C2Li3Si (Imm2) by PBE → energy of formation 0.29 eV per atom
GeN4O2Si2Ti (P1), -2.4% axial strain in the [010] direction by MACE-MPA-0 (machine-learned potential) → energy relative to the unstrained cell 3.598 meV/atom, uniaxial stress, positive in tension -3.518 GPa
B4Cr4Y (Ccce) by PBE → volume 10.8 Å³ per atom
zinc-blende GeSn by r2SCAN → volume 28.6 Å³ per atom
GeHf2O8Zr (Pmm2) by PBEsol → volume 10.8 Å³ per atom
FeAg (Cmmm) by PBE → net moment 1.38 μB per atom
InGaAlP3 (P3m1), on the lattice of InGaAlAs3 by PET-MAD-S 1.6 (machine-learned potential) → shear modulus (Hill average) 38.12 GPa, Young's modulus (Hill average) 90.26 GPa, elastic constant C11 102.5 GPa, elastic constant C12 23.21 GPa, elastic constant C13 15.31 GPa, elastic constant C33 115.6 GPa
Li2AgGe (R-3m), at 6 GPa by r2SCAN → density of states within about 0.4 eV of the Fermi level 0.156 states/eV per atom
S2Sn (Fd-3m) by r2SCAN → lattice constant a 10.44 Å, density 4.274 g/cm³, mean distance to the nearest neighbour 2.578 Å [observed: S2Sn (P-3m1): density 4.6 g/cm³ (specific gravity relative to water)]
AlBN2 (P3m1), under +1.5% shear between [1-100] and [11-20] by GW (G₀W₀@PBE) → computed band gap 5.61 eV
Ba3ZrTi2O9 (P4mm), +2.25% biaxial strain in the (001) plane, other dimensions held by PBEsol → mean distance to the nearest neighbour 2.173 Å, shortest distance from O to its first shell of neighbours 1.877 Å, longest distance from O to its first shell of neighbours 2.081 Å
FeS3SeW (P3m1) by LDA → computed band gap 0.00 eV